[SCAN] monoclinic B5P2AsSb2 (100) (space group C2), film 7.7 angstroms in thickness: calculated E_g = 0.39 eV
[HSE06] trigonal Nb3TiC2P2 (11-20) (space group P3m1), film 4.9 angstroms in thickness: calculated E_g = 0.00 eV
[r2SCAN] CaMnFeSi2 (space group I-4m2), (100) surface, 5.8 Å film: calculated E_g = 0.00 eV
[LDA] Heusler GaCo2V (110), film 4.0 angstroms in thickness: calculated E_g = 0.00 eV
[r²SCAN-L] tetragonal Ag2Au4Ca (101) (space group I4/mmm), film 12.8 angstroms in thickness: calculated E_g = 0.00 eV
[HSE12s] hexagonal MnNbAs (space group P-62m) (remark: not the ground state): calculated E_g = 0.00 eV
[PBEsol] rhombohedral InZnPtBa (11-20) (space group R3m), film 9.0 angstroms in thickness: calculated E_g = 0.00 eV
[HSE06] orthorhombic NiDy2BaO5 (space group Immm) (remark: doubtful): calculated E_g = 2.71 eV
[HSE06] tetragonal Ga2RhSc3 (110) (space group P4/mmm), film 9.3 angstroms in thickness: calculated E_g = 0.00 eV
[HSE06] cubic CoSe2 (001) (space group Fd-3m), film 11.9 angstroms in thickness: calculated E_g = 0.00 eV [measured: bulk CoSe2 (pyrite, Pa-3): band gap 0 eV (a metal, no gap)]
[HSE06] monoclinic AlGa4P4Sb (010) (space group Cm), film 7.9 angstroms in thickness: calculated E_g = 1.74 eV
[HSEsol] Au4Nb, (0001) surface slab, thickness ≈ 12 Å, indexed as {111} in the underlying cubic cell: calculated E_g = 0.00 eV
[r²SCAN+rVV10] tetragonal MgC2 (110) (space group P4_2/mnm), film 8.3 angstroms in thickness: calculated E_g = 2.97 eV
[PBEsol] Y3Pd2 (space group P4/mbm), (100) surface, 3.8 Å film: calculated E_g = 0.00 eV
[HSE06] Ta2Re4W (space group C2/m): calculated E_g = 0.00 eV
[r2SCAN] monoclinic BiTl5Se4 (space group C2/m): calculated E_g = 0.69 eV